Computed values

C2H4S2 (Pna21), +2.25% shear strain between [010] and [100]; r2SCAN+D4 (remark: doubtful: the cell may not be fully relaxed); energy difference ΔE with respect to the unstrained lattice 0.031 meV/atom